## wurtzite ZnO with Li on 4.17% of the cation sites and Ga on 4.17% of the cation sites, stress-free, one quasi-random Zn44Li2Ga2O48 cell, uniform polarization reversal through the layered hexagonal structure
LDA results
remark: not checked against measurements
polarisation switching barrier: 110.6 meV per formula unit
relative energy of the reversed state (initial state = 0, dopants not redistributed): -0.5 meV per formula unit
P_s along c (ΔP/2): 88.3 μC cm⁻²

## Y-doped wurtzite AlN with Y on 16.7% of cation sites, (0001) thin film, in-plane biaxial strain -1%, one Al40Y8N48 quasirandom supercell, homogeneous ferroelectric switching along the path through the planar h-BN-like configuration
r2SCAN results
remark: not checked against measurements
polarisation switching barrier: 466.6 meV per formula unit
relative energy of the reversed state (initial state = 0, dopants not redistributed): 6.2 meV per formula unit

## ferroelectric orthorhombic (Pca2_1) ZrO2 with 6.25% uncompensated oxygen vacancies (per O site), unclamped Zr32O60 supercell, homogeneous polarization inversion via centrosymmetric Pbcm, O shifting across the cation planes
HSE06 on r2SCAN+rVV10 geometries results
remark: not checked against measurements
polarisation switching barrier: 124.5 meV per formula unit

## wurtzite Al0.67Sc0.33N with La on 16.7% of the cation sites, (0001) film at 0% biaxial strain, one quasi-random Al24Sc16La8N48 cell, lowest unconstrained path found for polarization reversal in 48 formula units
r2SCAN+rVV10 results
remark: not checked against measurements
polarisation switching barrier: 35.7 meV per formula unit

## B-doped wurtzite Al0.67Sc0.33N with B on 16.7% of cation sites, (0001) thin film, in-plane biaxial strain -2%, one Al24Sc16B8N48 quasirandom supercell, homogeneous ferroelectric switching along the path through the planar h-BN-like configuration
HSE06 on r2SCAN+rVV10 geometries results
remark: not checked against measurements
polarisation switching barrier: 293.2 meV per formula unit

## polar Pca2₁ HfO2 with cation-site Ta and anion-site N fractions of 3.12% and 1.56% respectively, σ = 0, Hf31TaO63N SQS (one configuration), lowest path found for P reversal of 32 f.u., no constraint on the path
HSE06 on r2SCAN+rVV10 geometries results
remark: not checked against measurements
polarisation switching barrier: 69.8 meV per formula unit

## wurtzite-type GaN, (0001) film, +3% biaxial strain, lowest-barrier unconstrained switching path found, 48 f.u.
r2SCAN+rVV10 results
remark: not checked against measurements
polarisation switching barrier: 108.0 meV per formula unit

## B-doped wurtzite AlN with B on 8.33% of cation sites, (0001) film biaxially strained by 0%, one Al44B4N48 SQS, P reversal in 48 f.u., lowest path found, path unconstrained
r2SCAN+rVV10 results
remark: not checked against measurements
polarisation switching barrier: 85.6 meV per formula unit

## wurtzite GaN with Zn on 12.5% of the cation sites and Zr on 12.5% of the cation sites, stress-free, one quasi-random Ga36Zn6Zr6N48 cell, lowest unconstrained path found for polarization reversal in 48 formula units
PBEsol results
remark: not checked against measurements
polarisation switching barrier: 86.4 meV per formula unit

## wurtzite-type Al0.75Sc0.25N with calcium substituted on 4.17% and zirconium on 4.17% of the cation sites, zero pressure, single Al32Sc12Zr2Ca2N48 SQS realization, uniform (no nucleation or domain walls) switching through the layered hexagonal structure
r2SCAN results
remark: not checked against measurements
polarisation switching barrier: 111.7 meV per formula unit
relative energy of the reversed state (initial state = 0, dopants not redistributed): 18.8 meV per formula unit
P_s along c (ΔP/2): 110.2 μC cm⁻²

## Hf0.5Zr0.5O2 in the polar orthorhombic Pca2_1 structure with Nb replacing 12.5% of the cations and 3.12% of the cation sites left empty for charge compensation, σ = 0, one Zr14Hf13Nb4O64 SQS supercell, coherent polarization reversal with polar/spacer layer exchange
PBEsol results
remark: not checked against measurements
polarisation switching barrier: 55.4 meV per formula unit
relative energy of the reversed state (initial state = 0, dopants not redistributed): 10.1 meV per formula unit
P_s along c (ΔP/2): 57.1 μC cm⁻²

## La-doped wurtzite GaN with La on 16.7% of cation sites, (0001) film biaxially strained by 0%, one Ga40La8N48 SQS, P reversal in 48 f.u., lowest path found, path unconstrained
HSE06 on r2SCAN+rVV10 geometries results
remark: not checked against measurements
polarisation switching barrier: 57.7 meV per formula unit

## vacancy-compensated Al-doped Pca2₁ HfO2, Al on 6.25% of cation sites and vacancies on 1.56% of O sites, biaxially strained (0%) (001) film, single Hf30Al2O63 SQS, coherent polarization reversal, O-crossing path through Pbcm (cation planes traversed)
HSE06 on r2SCAN+rVV10 geometries results
remark: not checked against measurements
polarisation switching barrier: 186.4 meV per formula unit

## La-doped wurtzite AlN with La on 25% of cation sites, σ = 0, Al36La12N48 SQS (one configuration), lowest path found for P reversal of 48 f.u., no constraint on the path
PBEsol results
remark: not checked against measurements
polarisation switching barrier: 47.3 meV per formula unit

## polar orthorhombic Hf0.5Zr0.5O2 whose cation sites are 12.5% Al and 6.25% Ce, with 3.12% of the O sites vacant to compensate, 0 GPa, one Hf13Zr13Al4Ce2O62 quasirandom supercell, spatially uniform +P to −P switching, cross-plane oxygen motion through Pbcm
r2SCAN+rVV10 results
remark: not checked against measurements
polarisation switching barrier: 159.2 meV per formula unit
relative energy of the reversed state (initial state = 0, dopants not redistributed): -0.6 meV per formula unit
P_s along c (ΔP/2): 83.9 μC cm⁻²

## polar orthorhombic (Pca21) HfO2 with Sc on 3.12% of the cation sites and Nb on 3.12% of the cation sites, stress-free, one quasi-random Hf30ScNbO64 cell, uniform polarization reversal with the polar and spacer layers swapping roles
PBEsol results
remark: not checked against measurements; another path to the same state is lower
polarisation switching barrier: 84.1 meV per formula unit